Simulation summary

Within r2SCAN, H_i at the ScSi(010)/Si(001) interface (impurity sheet density 1.69×10¹⁴ cm⁻²) (remark: the Fermi level reaches a band edge; an idealized interface; this method failed its lab check) is found to have an electron barrier of -0.04 eV and a hole barrier of 0.82 eV.
Within r2SCAN, Si→N substitution at the NiSi₂/Si(111) interface (type B) (impurity sheet density 1.95×10¹⁴ cm⁻²) (remark: another sort of site lies lower; an idealized interface; this method failed its lab check) is found to have an electron barrier of 0.66 eV and a hole barrier of 0.12 eV.
the W (110)/monolayer InSe junction was studied in r2SCAN+rVV10 with HSE06 band edges (remark: the sheet didn't stay whole; this method failed a lab check: a barrier's change between two contacts, against spectra), where its electron barrier equals 1.079 eV and its hole barrier equals 1.333 eV.
the R3̄m Bi (011̄2)/R3̄ Zn₂SiO₄ (112̄0) contact was studied in r2SCAN+rVV10 with HSE06 band edges (remark: this method failed a lab check: a barrier's change between two metals on one substrate), where its electron barrier equals 1.33 eV and its hole barrier equals 3.52 eV.
the Cmcm Zr₃AlN (001)/Cmc2₁ Ge₂ON₂ (100) contact was studied in r2SCAN+rVV10 with HSE06 band edges (remark: this method failed a lab check: a barrier's change between two metals on one substrate), where its electron barrier equals 1.18 eV and its hole barrier equals 3.28 eV.
amorphous B2Si2O7 on monolayer MoTe2 was studied in r2SCAN with hybrid band edges (remark: a learned potential made the glass; this method failed its lab check), where its electron barrier equals 2.542 eV and its hole barrier equals 6.511 eV.
Within r2SCAN with HSE06 band edges, Zr5Si3 on InP(001) (remark: this method failed a lab check: a barrier's change between two contacts on one III–V crystal; this method failed a lab check: a barrier's change between two nitrides or other such compounds on Si or Ge) is found to have an electron barrier of 0.33 eV and a hole barrier of 1.00 eV.
Within r2SCAN with HSE06 band edges, the Si (001)/TiGe₂ interface is found to have an electron barrier of 0.28 eV and a hole barrier of 0.84 eV.
W (110) in contact with rutile-type SnO₂ (100) was studied in r2SCAN+rVV10 with HSE06 band edges (remark: the interface didn't stay intact), where its electron barrier equals -0.73 eV.
the SiGe (110)/Pd₃P interface was studied in r2SCAN with HSE06 band edges (remark: this method failed its lab check), where its electron barrier equals 0.75 eV and its hole barrier equals 0.28 eV.
P6/mmm LaCu2(10-11) on R-3m KLaTe2(0001) was studied in r2SCAN+rVV10 with HSE06 band edges (remark: this method failed a lab check: a barrier's change between two metals on one substrate), where its electron barrier equals 0.10 eV and its hole barrier equals 1.86 eV.
the 4H-SiC (0001̄)/YH₂ interface was studied in r2SCAN with HSE06 band edges (remark: this method failed its lab check), where its electron barrier equals 1.83 eV and its hole barrier equals 1.31 eV.